First-principles data

Formula, Symmetry, Theory, Remark, Formation energy per atom [eV/atom]
ZnZr2, "I4/mmm, No. 139", PBEsol, -, -0.18
PbZr3O8, "I-42m, No. 121", SevenNet-l3i5 (machine-learned potential), -, -2.67
PdPt4La, "F-43m, No. 216", vdW-DF2, doubtful: it includes the strain energy of another functional's geometry, -0.67
Ga2PtCuTi2, "P-6m2, No. 187", OFR2, doubtful: it includes the strain energy of another functional's geometry, -0.58